SnSi2N4 in Cc, neutral Sn vacancy, 28-atom cell / SOGGA11 / theoretical widest gap in the density of states around E_F 1.399 eV / theoretical E_LUMO − E_HOMO 0.035 eV
Ti2Rh in I4/mmm, #139, substitutional calcium impurity at the rhodium site (CaRh), substituted fraction x = 1/9 / PET-OMat-S (machine-learned potential) / substitution energy 4.26 eV
(110)-oriented TaRh2Ga surface in P4/mmm, #123, 4.1-Å-thick slab / vdW-DF2 / mean density of states in a window of roughly ±0.2 eV centred on E_F 0.709 states/eV per atom
VAgAl2 in P4/mmm, (110) surface, 7.8 Å film / DFT-HSE06 / theoretical band gap E_g 0.00 eV
Bi3SbSTe5 in Cm, #8 / r2SCAN+D3(BJ) / theoretical widest gap in the density of states around E_F 0.636 eV / theoretical E_LUMO − E_HOMO 0.636 eV
(110)-oriented Ti2NiAu surface in P4mm, #99, 6.7-Å-thick slab / DFT-r2SCAN / mean density of states in a window of roughly ±0.2 eV centred on E_F 0.735 states/eV per atom
InNiO3 in Pnma, #62 / DFT-r2SCAN / mean atomic volume 10.1 Å³ per atom
(010)-oriented SrTiO3 surface in P2_1/m, #11, 3.8-Å-thick slab / PET-OMat-S (machine-learned potential) / surface energy γ 0.62 J/m²
Ti3Ru2Cu in P4/mmm, #123, substitutional palladium impurity at the copper site (PdCu), substituted fraction x = 1/4 / DFT-HSE06 / substitution energy -1.32 eV
Sc2IrBiO8 in Cmmm, neutral O vacancy (next to 1 Bi, 1 Ir and 1 Sc), 24-atom cell, from the pure elements / optB88-vdW (remark: not the ground state; doubtful: it includes the strain energy of another functional's geometry) / ΔE_f 2.48 eV
tetrataenite (NiFe), substitutional arsenic impurity at the iron site (AsFe), substituted fraction x = 1/16 / DFT-r2SCAN / substitution energy 0.07 eV
Ge2C in P2_1, #4, neutral germanium-site vacancy (VGe) (next to 4 Ge), 24-site supercell / GFN1-xTB (tight binding) / mean density of states in a window of roughly ±0.4 eV centred on E_F 0.244 states/eV per atom
NbAu2Zn3 in P4/mmm, #123 / r2SCAN+SOC / mean density of states in a window of roughly ±0.2 eV centred on E_F 0.403 states/eV per atom
Ir2Rh3Pt2 in P-1 / DFT-r2SCAN / mean density of states in a window of roughly ±0.4 eV centred on E_F 1.288 states/eV per atom
(010)-oriented Pd4Ag surface in Immm, #71, 7.8-Å-thick slab / DFT-PBEsol / surface energy γ 1.76 J/m²
Ti3GaC in Cmmm, neutral Ti vacancy (site 3 of 3), 30-atom cell / DFT-HSE06 / mean density of states in a window of roughly ±0.4 eV centred on E_F 0.458 states/eV per atom
YLuSc2Ta4O16 in C2, #5 / MACE-MPA-0 (machine-learned potential) / mean atomic volume 11.8 Å³ per atom
tetragonal Pt3Al in P4/mbm, #127, substitutional silver impurity at the platinum site (AgPt) (site 2 of 3), substituted fraction x = 1/24 / DFT-r2SCAN / mean density of states in a window of roughly ±0.4 eV centred on E_F 0.469 states/eV per atom
TaW4MoN6 in P-6m2, #187 / DFT-r2SCAN / mean density of states in a window of roughly ±0.4 eV centred on E_F 0.465 states/eV per atom
B5N3PAs in Imm2, Se substituting for P, 1 in 5 / DFT-HSE06 / theoretical E_LUMO − E_HOMO 0.000 eV
MoI3 in Pmmn, #59, substitutional selenium impurity at the iodine site (SeI) (site 2 of 4), substituted fraction x = 1/24 / r2SCAN+rVV10 / net spin magnetisation per cell 1 μ_B
ZrTi2SnSe8, neutral titanium-site vacancy (VTi) in a sheet, 24-site supercell / DFT-PBEsol (remark: doubtful: this method may have relaxed the cell to another structure than the given one) / mean density of states in a window of roughly ±0.4 eV centred on E_F 0.393 states/eV per atom
(100)-oriented VPd2 surface in Immm, #71, 12.1-Å-thick slab / DFT-PBEsol / nearest-neighbor distance averaged over all atoms 2.585 Å / geometric slab thickness excluding atomic radii 10.75 Å / minimum distance between any two atoms 2.336 Å
TiTaW6 in P4/mmm, Bi substituting for Ta, 1 in 4 / DFT-PBEsol / mean density of states in a window of roughly ±0.4 eV centred on E_F 0.606 states/eV per atom
(100)-oriented MgLaZnIn2 surface in I-4m2, #119, 6.7-Å-thick slab / DFT-HSE06 / theoretical band gap E_g 0.00 eV
(100)-oriented WMoCr surface in P4/nmm, #129, 9.1-Å-thick slab / HSE12s+SOC / mean density of states in a window of roughly ±0.2 eV centred on E_F 0.543 states/eV per atom
LaAlTa2O8 in P2, #3 / DFT-HSE06 (remark: doubtful) / hole effective mass (harmonic mean over directions) 2.175 mₑ
(100)-oriented YRhPO surface in P4/nmm, #129, 7.8-Å-thick slab / DFT-HSE06 / IP 4.33 eV
PdAuAg6 in P-6m2, neutral Ag interstitial, 24-atom cell / rMS-RPBEl / mean density of states in a window of roughly ±0.4 eV centred on E_F 0.277 states/eV per atom
Fe2Te in P-3m1, sheet, 2 layers / rVV10 (remark: doubtful) / magnetocrystalline anisotropy energy E_MCA (positive favors an easy axis) 0.179 meV atom⁻¹ / magnetocrystalline anisotropy constant times film thickness, K·t (positive for an easy axis) 2.461 mJ/m²
(010)-oriented CrCo2 surface in Cmcm, #63, 19.1-Å-thick slab / DFT-PBEsol / mean density of states in a window of roughly ±0.2 eV centred on E_F 1.151 states/eV per atom / electron spin polarization in an energy window around E_F -5.68 % / max. atomic spin moment m_s 1.022 μ_B
Cs6AlSb3 in P2_1/m, #11, substitutional tin impurity at the antimony site (SnSb) (8-fold site), substituted fraction x = 1/12 / DFT-HSE06 / unit-cell edge length a 11.09 Å / b-axis lattice constant 6.585 Å / c 12.86 Å / d_avg (doped site to nearest atom) 2.655 Å / relative variation of the volume per atom 0.660 %